crystal & symmetry & system & method & remark & result \\
\hline
baddeleyite-type HfO$_2$ & - & defect pair of a Lu-for-Hf substitution and a Sc-for-Hf substitution (Lu$_\text{Hf}$–Sc$_\text{Hf}$), lowest formation energy configuration for each q & DD-r2SCAN & not checked against measurements & minimum principal component of the elastic dipole tensor for q = 0 (positive = expansive) 5.6 eV; intermediate eigenvalue of the elastic dipole tensor in charge state 0 (positive for lattice expansion) 9.9 eV; largest principal value of the elastic dipole tensor in charge state 0 (positive for lattice expansion) 16.1 eV \\
HfZrO$_4$ & Pc & defect pair of a Ta-for-Hf substitution and interstitial O (Ta$_\text{Hf}$–O$_\text{i}$), ordered alloy, lowest-energy configuration for each charge state & DFT-HSE06 & the supercell may bias an open shell's anisotropy; not checked against measurements & (-1/-2) charge transition level above the VBM at -1.5% hydrostatic volume change 5.005 eV; (-1/-2) charge transition level above the VBM at +1.5% hydrostatic volume change 4.855 eV; ε(-1/-2) − E$_{VBM}$ at +2% biaxial (001) strain 4.833 eV; ε(-1/-2) − E$_{VBM}$ under [100] uniaxial stress at -1% strain 4.947 eV; ε(-1/-2) − E$_{VBM}$ under [100] uniaxial stress at +1% strain 4.904 eV \\
reaction Cu(dmap)2* + H* → Cu(dmap)* + Hdmap* on Al-terminated θ-CuAl2(001) & - & Hdmap: 1-dimethylamino-2-propanol, dmap: 1-dimethylamino-2-propoxide & optB88-vdW//rev-vdW-DF2 & this method puts whole depositions too far uphill; a bond is so stretched that an adsorbate may be little more than its pieces & reaction energy at infinite separation of the adsorbed species 0.46 eV \\
single layer of WSe$_2$ & - & one impact of a neutral 25 eV Ar atom, at normal incidence, trajectory 0.51 Å from the outermost Se and 1.48 Å from W lying 1.7 Å below the top, 0 K substrate, depths referenced to the uppermost host atom, positive downward, negative above it & r2SCAN molecular dynamics & one trajectory, not a mean & depth of the projectile at t = 42.4 fs -1.35 angstrom; depth of the projectile at t = 54.7 fs -1.72 angstrom; depth of the projectile at t = 66.8 fs -2.23 angstrom; depth of the projectile at t = 78.3 fs -2.78 angstrom; depth of the projectile at t = 89.5 fs -3.34 angstrom; depth of the projectile at t = 100.7 fs -3.90 angstrom \\
H_i near the SiO$_2$/Si(001) interface, biaxially stretched by 1.5% & - & on the a-SiO$_2$ side, 1.2 Å from interface 1, bonds: 1 Si at charge +1, 1 H at charge -1 & DFT-HSE06 & one site in one model; its rebonding leaves an atom further out short of a bond; the H stays a proton, with its electrons on the stack's own atoms; this method missed its lab check & A$_{iso}$(29Si) of the atom with the highest spin population, q = 0 -180.4 MHz \\
CH$_3$NC* → CH$_2$NC* + H* on the Si/Ti-terminated C54-TiSi$_2$(131) surface (lattice parameters a < b < c) & - & - & optB88-vdW//rev-vdW-DF2 & not checked against measurements & reaction energy at infinite separation of the adsorbed species 0.49 eV \\
amorphous phase of In-Ga-Zn-O with 1:2:1 cation stoichiometry & - & O atom (bonded to 2 In, 1 Ga and 1 Zn; 3.46 Å from the defect) at an O vacancy (charge 0; the missing O was bonded to 1 In, 1 Ga and 1 Zn; nearest metals Ga at 1.7 Å, Zn at 1.7 Å, In at 2.9 Å, Ga at 3.1 Å and Ga at 3.2 Å) & HSE06 on r2SCAN geometries & such values missed their lab check; a learned potential made the glass; includes a lasting rearrangement of the glass & ¹⁷O quadrupolar coupling constant C_Q 5.13 MHz \\
ZnO & - & Pd-for-Zn substitution (Pd$_\text{Zn}$), charge -1, spin 1/2, about Cs symmetry, nucleus: O with 4 Zn at 1.96 to 1.99 Å, 3.25 Å from the atom with the most spin & DFT-HSE06 & - & ¹⁷O isotropic hyperfine coupling constant -5.32 MHz; ¹⁷O anisotropic HFCC A$_{aniso}$ (A∥ = A$_{iso}$ + 2A_aniso) -1.25 MHz; ¹⁷O quadrupole coupling constant 0.28 MHz; EFG asymmetry parameter η 0.16; atomic spin population (Voronoi partitioning) 0.008 electrons; net s-electron spin within the atom's projector augmented-wave sphere 0.001 electrons \\
a-GaZnO (Ga:Zn = 1:2) & - & Zn atom (bonded to 4 O; 3.68 Å from the defect) at an O vacancy holding two H (charge +2; as one H on metal and a hydroxyl; the missing O was bonded to 1 Ga and 3 Zn; nearest metals Ga at 1.7 Å, Zn at 2.1 Å, Zn at 2.3 Å, Zn at 2.9 Å and Ga at 3.4 Å) & HSE06 on r2SCAN geometries & such values missed their lab check; a learned potential made the glass & ⁶⁷Zn quadrupolar coupling constant C_Q 29.9 MHz \\
wurtzite-phase Zn$_{0.67}$Mg$_{0.33}$O(0001) layer between two gold (111) contacts held at the same potential & - & abrupt-interface single-domain slab with 8 cation planes, minority cations forming ordered zigzag chains, film lattice imposed in plane on fcc Au, polarization directed toward higher plane numbers & r2SCAN+rVV10 & not checked against measurements; an electrode reconstructed & local density of states at the Fermi energy in cation plane 1 0.0068 per eV per cation; local density of states at the Fermi energy in cation plane 2 0.00079 per eV per cation; local density of states at the Fermi energy in cation plane 3 5.5e-05 per eV per cation; local density of states at the Fermi energy in cation plane 4 6e-06 per eV per cation; local density of states at the Fermi energy in cation plane 5 1.2e-05 per eV per cation; local density of states at the Fermi energy in cation plane 6 0.00012 per eV per cation \\
the reaction Al(CH3)3(g) + 1/3 [CuCl]3(g) → Cu(s) + Al(CH3)2Cl(g) + CH3(g) & - & - & CCSD(T) with measured sublimation enthalpies & - & ΔH$_r$ at 298 K 0.57 eV \\
MoS$_2$ (2H polytype, P63/mmc) containing 5.8×10²⁰ Ta atoms per cm³ on 3.12% of its Mo lattice sites & - & bulk layered structure, periodically repeated neutral impurities, r2SCAN+rVV10 lattice of the pure host, spin-orbit coupling not included & TASK on r2SCAN+rVV10 geometries & not checked against measurements & Fermi level position below the VBM in a rigid-band model of the undoped host with the same number of holes 0.335 eV; g(E$_F$) of the undoped host in the rigid-band model at equal hole concentration 2.8e+21 per eV per cm³ \\
4H-SiC & - & Mo-for-Si substitution (Mo$_\text{Si}$), 4H polytype, charge +1, spin 1/2, on the quasi-cubic site of Si, about Cs symmetry, nucleus: C with 3 Si at 1.89 to 1.91 Å and 1 Mo at 2.01 Å, 2.01 Å from the atom with the most spin & DFT-HSE06 & - & ¹³C isotropic hyperfine parameter a$_{iso}$ -15.4 MHz; b(¹³C) (where A∥ = a + 2b) 1.94 MHz; atomic spin population (Voronoi partitioning) 0.018 electrons; net s-electron spin within the atom's projector augmented-wave sphere -0.002 electrons; p-projected spin magnetization within the atom's PAW sphere -0.007 electrons \\
Si–F bond-breaking reaction of Si(OH)$_3$-F with water in the aqueous phase & - & 1 further explicit water, in pure water, associative path & r2SCAN-D4/SMD//B3LYP-D4 & this method missed its lab check; the change with temperature is unreliable & base-10 logarithm of the per-bond Eyring rate (s⁻¹) in neat water at 80 °C -1.3; base-10 logarithm of the per-bond Eyring rate (s⁻¹) in neat water at 160 °C -0.2 \\
aqueous-phase Ge-O bond scission by HF in the SiGe oxide model cluster Ge(OH)$_3$-OSiH$_3$ & - & no explicit water beyond the model, etchant concentration 1 mol·L⁻¹, associative mechanism & LC-ωPBE-D3(BJ)/SMD//B3LYP-D4 & this method missed its lab check; the change with temperature is unreliable & lg(k/s⁻¹) per bond from Eyring theory at 80 °C and c(etchant) = 1 mol/L 1.1 \\
Nb & Im-3m & free-standing 1.54 nm diameter [110] nanowire, 48 atoms per repeat & DFT-r2SCAN & - & N$_{broken}$/N$_{bulk}$ for bonds no longer than 3.45 Å in the ideal cut 20 %; undercoordinated atom fraction (as cut, before relaxation) 58 % \\
reaction MoCp(CO)2(NO)* + O* → Mo(CO)2(NO)* + cyclo[CH(O)CHCHCHCH]* on Mo(111) & - & - & harmonic transition-state theory on rev-vdW-DF2 & this method missed its lab check on barriers; the path's real top is probably higher; only an estimate, as no saddle converged & 300 °C reverse rate constant per site at unit coverages, log10(k/s⁻¹) 3.1 \\
alpha-Al$_2$O$_3$ & - & defect pair of a Hf-for-Al substitution and a Hf-for-Al substitution (Hf$_\text{Al}$–Hf$_\text{Al}$), charge -2, atom: Hf with 6 O at 2.02 to 2.27 Å, part of the defect & r2SCAN ΔSCF & such values missed their lab check, which had only other elements; the frozen core may make Hf's shifts 10 to 20% too large; less sure, as charge may have moved towards the hole & Hf 4f core-level binding energy shift relative to substitutional Hf on the Al site in charge state +1 -4.64 eV; Hf 4f XPS shift due to final-state effects (referenced to hafnium substituting for aluminum in the +1 charge state) -0.85 eV \\
OH/H-terminated Si(100)-(2×1) (one of each per dimer, all OH on the same side of the dimer row) & - & reaction O-H* + O-InMe2* → (O)2InMe* + CH4 (later ligand exchange; following O-H* + InMe3 → O-InMe2* + CH4; the grafted In is bonded to one O and one OH of the surface), lateral cell size 1.18 nm² & r2SCAN+rVV10 & its k-points omit Γ, so the gap may be too wide & lowest unoccupied energy level of the product slab with respect to vacuum, without any gaseous by-product -3.00 eV \\
Hf-O bond of Hf(OH)$_3$-OAl(OH)$_2$(H$_2$O) (model cluster of doped or mixed HfO$_2$) cleaved in water by HCl & - & with 3 extra explicit solvent waters and 1 molar etchant (already assembled), an alternative to the lowest-lying pathway found, new ligand first attaches to the metal center & ωB97M-V/C-PCM//B3LYP-D4 & this method missed its lab check; the metal has fewer neighbors than in many solids, so may react far more easily than its film; the metal may hold too few waters; ωB97M-V's barriers on metals are below measured ones; forms with a further bridge, which can be much lower, were left out & Gibbs free energy barrier at 25 °C (largest rise from the reactants or any preceding minimum) 59.9 kJ/mol \\
metathesis reaction RhHCl$_2$ + SiH$_4$ → RhH$_2$Cl + SiH$_3$Cl in the gas phase & - & - & ωB97X-D3(BJ) & - & S(TS) − S(reactants) at 298 K and 1 bar, singlet path, reactants at infinite separation -152.8 J/(mol K); ZPE contribution to the activation enthalpy ΔH‡ relative to separated reactants, singlet path 9.2 kJ/mol \\
hexagonal La$_2$O$_3$ & - & Cu-for-La substitution (Cu$_\text{La}$), spin magnetic moments of 1 and 0 μB in charge states +1 and 0, respectively & HISS & it has rearranged away from the named sites; the same atoms are lower as another defect; such barriers missed their lab check, and real ones can be far lower & classical electron-capture energy barrier from the crossing of the configuration-coordinate curves, initial charge +1 2.46 eV \\
a-GaZnO (Ga:Zn = 1:1) & - & Zn atom (bonded to 4 O at 1.95 to 2.11 Å), defect-free, melt-quenched sample 6 & HSE06 on r2SCAN geometries & such values missed their lab check; a learned potential made the glass & ⁶⁷Zn quadrupolar coupling constant C_Q 35.2 MHz \\
cubic BAs & - & interstitial Ar atom (Ar$_\text{i}$), under the most favourable growth conditions for the dopant, Δμ_Ar = 0 eV relative to the elemental phase & r2SCAN with HSE06 band edges & a lower state may be missing; not converged with the cell's size; not checked against measurements & defect formation energy of the 0 charge state for E$_F$ at the valence band edge 11.29 eV; energy of defect formation with the Fermi level at the gap centre 11.29 eV \\
Ru2Al3 & I4/mmm & neutral Al vacancy & optB86b-vdW on r2SCAN geometries & not checked against measurements & E$_{form}$ vs. elemental bulk Al 2.98 eV \\
amorphous Ga$_2$O$_3$ (a-Ga$_2$O$_3$) & - & O atom (bonded to 3 Ga; 3.39 Å from the defect) at an O vacancy with one H 2.4 Å away (charge -1; as H on metal; the missing O was bonded to 4 Ga; the metals nearest to the vacant site are Ga at 1.2 Å, Ga at 1.5 Å, Ga at 3.2 Å, Ga at 3.4 Å and Ga at 3.4 Å) & LAK on r2SCAN geometries & such values missed their lab check; a learned potential made the glass; metals trap two of the electrons & ¹⁷O quadrupolar coupling constant C_Q 4.45 MHz \\
initially bare rutile TiO2(110), after replacing 5.2 O per nm² by S & - & reaction O(surface) + 1/2 S2(g) → S(surface) + 1/2 O2(g), A = 1.15 nm² per surface cell & rev-vdW-DF2//r2SCAN+rVV10 & not checked against measurements; sensitive to the slab's thickness & average reaction energy from zero to this coverage 2.29 eV \\
IrO$_2$ & P4$_2$/mnm & Fe diffusion via vacancies, at an Ir lattice site with a paired Ir vacancy, rich limits bounded by the pure elements or by spontaneously forming vacancies, no competing compounds included & RPBE on r2SCAN geometries & the same calculation in r2SCAN missed its lab check; a saddle isn't fully relaxed; a lower path may be missing; diffusion in real samples may be far faster & diffusion activation energy at the equilibrium vacancy concentration under Ir-rich conditions 6.01 eV; diffusion activation energy at the equilibrium vacancy concentration under O-rich conditions 4.18 eV \\
GaSb & - & Co-for-Ga substitution (Co$_\text{Ga}$), -1 charge state with 3 unpaired e⁻, excluding scattering by free carriers & PBEsol (partly with r2SCAN force constants) + T-matrix and Boltzmann transport & the same calculation in r2SCAN missed its lab check on dopants that give free carriers; the defect's scattering is probably a little low; leaves out scattering by the defect's spin or reorientation; the host's gap nearly or wholly closes in this functional & defect concentration at which κ$_{latt}$(300 K) is 10% below its defect-free value 3.8e+19 cm^-3; defect concentration at which κ$_{latt}$(300 K) is 50% below its defect-free value 6.5e+20 cm^-3 \\
RhSi & Pnma & Mn$_\text{i}$ diffusion, short axis b, intermediate axis a, long axis c & PBEsol on r2SCAN geometries & not checked against measurements & migration energy along [010] 1.14 eV; migration barrier within the (100) plane 1.30 eV; migration barrier in all three dimensions 1.91 eV; transition-state solution energy of Mn, highest saddle, vs. elemental bulk Mn 3.95 eV \\
rutile SnO$_2$ & P4$_2$/mnm & Ni-for-Sn substitution (Ni$_\text{Sn}$), charge +1, spin 1/2, about C2v symmetry, nucleus: Sn with 6 O at 2.05 to 2.11 Å, 4.13 Å from the atom with the most spin, mean of 4 alike & DFT-HSE06 & the isotropic part lacks core polarization & principal ¹¹⁹Sn hyperfine coupling constant of smallest magnitude 9.72 MHz; principal ¹¹⁹Sn hyperfine coupling constant of intermediate magnitude 10.7 MHz; A(¹¹⁹Sn) principal value (largest in magnitude) 10.9 MHz \\
antiferrodistortive SrTiO$_3$ & - & Pd-for-Ti substitution (Pd$_\text{Ti}$), charge -1, spin 1/2, about C1 symmetry, nucleus: O with 1 Ti at 1.94 Å, 1 Pd at 1.99 Å and 4 Sr at 2.62 to 2.89 Å, 1.99 Å from the atom with the most spin & DD-PBE0 on HSE06 geometries & some of the distortion may be the host's own & ¹⁷O isotropic hyperfine coupling constant -15.6 MHz; ¹⁷O anisotropic HFCC A$_{aniso}$ (A∥ = A$_{iso}$ + 2A_aniso) -2.64 MHz; ¹⁷O quadrupole coupling constant -6.04 MHz; atomic spin population (Voronoi partitioning) 0.012 electrons \\